DFT results

## Sc5AlN6 (C2/m)
MACE-MPA-0 (machine-learned potential) results
minimum optical phonon frequency ω_min at the Γ point (imaginary modes negative): 150.8 cm^-1

## GeSc2Te4, 2D sheet
GGA-PBEsol results
minimum optical phonon frequency ω_min at the Γ point (imaginary modes negative): 39.54 cm^-1

## gallium selenide (GaSe), 2D sheet, +4% biaxial strain in its plane
MACE-MPA-0 (machine-learned potential) results
minimum optical phonon frequency ω_min at the Γ point (imaginary modes negative): 51.66 cm^-1

## cadmium fluoride (CdF2), 2D sheet, +3.2% uniaxial strain along a shortest lattice vector, other dimensions held
PET-OMat-S (machine-learned potential) results
minimum optical phonon frequency ω_min at the Γ point (imaginary modes negative): 225.3 cm^-1

## MgZnO2 (P-4m2), +2.4% biaxial strain in the (100) plane, other dimensions held
GGA-PBE results
minimum optical phonon frequency ω_min at the Γ point (imaginary modes negative): 180.9 cm^-1

## AgAuPdSn (Pm)
PET-OMat-S (machine-learned potential) results
minimum optical phonon frequency ω_min at the Γ point (imaginary modes negative): 39.43 cm^-1

## NaLaHf2O6 (Amm2)
MACE-MPA-0 (machine-learned potential) results
minimum optical phonon frequency ω_min at the Γ point (imaginary modes negative): -48.09 cm^-1

## KLaRu2O6 (Amm2)
MACE-MPA-0+D3(BJ) (machine-learned potential) results
minimum optical phonon frequency ω_min at the Γ point (imaginary modes negative): 94.39 cm^-1

## cadmium gallate (CdGa2O4) (I-4)
GGA-PBEsol results
minimum optical phonon frequency ω_min at the Γ point (imaginary modes negative): 102.7 cm^-1

## Sc2InGa3N6 (Amm2)
PET-MAD-S 1.6 (machine-learned potential) results
minimum optical phonon frequency ω_min at the Γ point (imaginary modes negative): -113.6 cm^-1

## hexagonal diamond silicon (P6_3/mmc)
GGA-PBEsol results
minimum optical phonon frequency ω_min at the Γ point (imaginary modes negative): 93.29 cm^-1

## SnGeO4 (Cmmm), +3% uniaxial strain along [001], other dimensions held
rigid-ion Morse (force field) results
minimum optical phonon frequency ω_min at the Γ point (imaginary modes negative): 113.3 cm^-1

## PdAg3 (I4/mmm), -1.5% uniaxial strain along [001]
PET-OMat-S (machine-learned potential) results
minimum optical phonon frequency ω_min at the Γ point (imaginary modes negative): 116.5 cm^-1

## indium arsenide (InAs), +2.25% biaxial strain in the (110) plane
r²SCAN results
minimum optical phonon frequency ω_min at the Γ point (imaginary modes negative): 197.9 cm^-1

## AlZn (P4/mmm)
PET-MAD-S 1.6 (machine-learned potential) results
minimum optical phonon frequency ω_min at the Γ point (imaginary modes negative): 174.9 cm^-1

## Ti3Co3GeSi2 (P-6)
MACE-MPA-0 (machine-learned potential) results
minimum optical phonon frequency ω_min at the Γ point (imaginary modes negative): 96.61 cm^-1

## Rb3K3Cu2O2 (P-4m2)
AM05 results
minimum optical phonon frequency ω_min at the Γ point (imaginary modes negative): 33.41 cm^-1

## AgCo (P-6m2)
MACE-MPA-0 (machine-learned potential) results
minimum optical phonon frequency ω_min at the Γ point (imaginary modes negative): 82.49 cm^-1

## AsSb3STe5 (R3m)
MACE-MPA-0+D3(BJ) (machine-learned potential) results
minimum optical phonon frequency ω_min at the Γ point (imaginary modes negative): 26.13 cm^-1

## anatase-type SnO2 (I41/amd)
GGA-PBE results
minimum optical phonon frequency ω_min at the Γ point (imaginary modes negative): 141.6 cm^-1

## rutile lead dioxide
WC results
minimum optical phonon frequency ω_min at the Γ point (imaginary modes negative): -91.30 cm^-1

## RuNiAl2 (P4/mmm), +2% biaxial strain in the (001) plane
PET-OMat-S (machine-learned potential) results
minimum optical phonon frequency ω_min at the Γ point (imaginary modes negative): 148.7 cm^-1

## Mn2Fe3Ni3 (Pmm2)
MEAM (force field) results
minimum optical phonon frequency ω_min at the Γ point (imaginary modes negative): 42.13 cm^-1

## ZrScInC (P-6m2)
PET-OMat-S (machine-learned potential) results
minimum optical phonon frequency ω_min at the Γ point (imaginary modes negative): 51.49 cm^-1

## tungsten phosphide (WP) (I4_1md)
GGA-PBEsol results
minimum optical phonon frequency ω_min at the Γ point (imaginary modes negative): 116.2 cm^-1

## WZ aluminum arsenide, +1.5% uniaxial strain along [1-100], other dimensions held
GGA-PBE results
minimum optical phonon frequency ω_min at the Γ point (imaginary modes negative): 71.07 cm^-1

## Zr3Ni3Sb4 (I-43d)
r²SCAN results
minimum optical phonon frequency ω_min at the Γ point (imaginary modes negative): 93.72 cm^-1

## Y2S2Te (I4_1md)
SevenNet-l3i5 (machine-learned potential) results
minimum optical phonon frequency ω_min at the Γ point (imaginary modes negative): -49.05 cm^-1

## Cd2HgSeTe2 (P3m1)
Stillinger-Weber (force field) results
minimum optical phonon frequency ω_min at the Γ point (imaginary modes negative): 40.22 cm^-1

## Ti6GaSb (P-6m2)
PET-OMat-S (machine-learned potential) results
minimum optical phonon frequency ω_min at the Γ point (imaginary modes negative): 61.32 cm^-1

## Ta2NbC3 (P-62m)
PET-OMat-S (machine-learned potential) results
minimum optical phonon frequency ω_min at the Γ point (imaginary modes negative): 117.3 cm^-1

## nitratine (sodium nitrate) (R-3c), -2% biaxial strain in the (0001) plane
PET-MAD-S 1.6 (machine-learned potential) results
minimum optical phonon frequency ω_min at the Γ point (imaginary modes negative): 82.06 cm^-1